* triclinic CaAsSe3 (space group P1, no. 1), sulfur substituting for arsenic (S_As) (site 1 of 2), 1 out of 6: r²SCAN (remark: doubtful: it includes the strain energy of another functional's geometry) substitution energy E_sub 1.24 eV
* tetragonal NiZnYGe2 (space group I-4m2, no. 119), zirconium substituting for yttrium (Zr_Y), 1 out of 5: HSE06 substitution energy E_sub 1.14 eV
* tetragonal HfScP2 (space group I41/amd, no. 141), zirconium substituting for hafnium (Zr_Hf), 1 out of 8: PET-OMat-S (machine-learned potential) substitution energy E_sub -0.20 eV
* triclinic Sn2Hg3Ag4Se9 (space group P1, no. 1), gold substituting for mercury (Au_Hg) (site 1 of 3), 1 out of 6: PET-OMAD-S (machine-learned potential) substitution energy E_sub 0.86 eV
* monoclinic AlBi2ScO6 (space group P21/c, no. 14), silicon substituting for bismuth (Si_Bi), 1 out of 8: PBEsol substitution energy E_sub -1.57 eV
* tetragonal Al4Pt3IrY2 (space group P-4m2, no. 115), indium substituting for aluminum (In_Al) (site 1 of 3), 1 out of 16: r²SCAN substitution energy E_sub 1.01 eV
* monoclinic MnTi2Se6 (space group C2/m, no. 12), indium substituting for titanium (In_Ti), 1 out of 6: PET-OMat-S (machine-learned potential) (remark: doubtful: it includes the strain energy of another functional's geometry) substitution energy E_sub 2.87 eV
* trigonal W2Ta2SSe7 (space group P3m1, no. 156), antimony substituting for selenium (Sb_Se) (site 3 of 7), 1 out of 21: r²SCAN (remark: doubtful: it includes the strain energy of another functional's geometry) substitution energy E_sub 2.31 eV
* orthorhombic VBa2N3 (space group Cmce, no. 64), phosphorus substituting for nitrogen (P_N) (site 2 of 3), 1 out of 12: HSE06 substitution energy E_sub 0.61 eV
* delafossite cuprous aluminate (space group R-3m, no. 166), bismuth substituting for copper (Bi_Cu), 1 out of 13: WC (remark: doubtful: it includes the strain energy of another functional's geometry) substitution energy E_sub 1.62 eV
* TaNb5Ir2 (space group P-4m2), Zr substituting for Nb (site 2 of 2), 1 in 20: PBEsol substitution energy E_sub -0.06 eV
* chalcopyrite cadmium germanium arsenide, antimony substituting for germanium (Sb_Ge), 1 out of 10: rev-vdW-DF2 substitution energy E_sub 0.94 eV